Crystal, Space group, System, Functional, Remark, Defect formation enthalpy ΔH_f [eV], experimental value
CoGa₅Y, P4/mmm, "neutral point defect Ga(Y), 28-atom cell, μ_i = μ_i(pure element)", r²SCAN, doubtful: it includes the strain energy of another functional's geometry, 4.07, -
Sc5InN6, P2/m, "neutral In-on-Sc antisite (site 3 of 3), 24-atom cell, from the pure elements", PBE, -, 4.62, -
In2O3, Pbca, "neutral O interstitial, 40-atom cell, O-rich", LDA, doubtful: it includes the strain energy of another functional's geometry, 1.31, -
MoPt₄Si₆Ta, Pm, "neutral point defect Mo(Pt) (site 2 of 4), 24-atom cell, μ_i = μ_i(pure element)", PET-OMAD-S (machine-learned potential), -, 1.85, -
Ge, I41/amd, "neutral Ge vacancy, under +1% of biaxial strain in the (001) plane, 32-atom cell, from the pure elements", Tersoff (force field), -, 3.53, Ge (Fd-3m): vacancy formation energy 2 eV (quenching)
Mg₃N₈Si₄Zn, P1, "neutral point defect V(N) (site 4 of 8), 32-atom cell, μ_i = μ_i(pure element)", PBEsol, -, 5.45, -
HfReSi, P31m, "neutral Si vacancy (9-fold site), 27-atom cell, from the pure elements", vdW-DF-cx, doubtful: it includes the strain energy of another functional's geometry, 4.53, -
ordered Sn₀.₁Si₀.₄Ge₀.₅, Cm, "neutral point defect Sn(Si) (site 4 of 4), 30-atom cell, μ_i = μ_i(pure element)", LDA, -, 0.24, -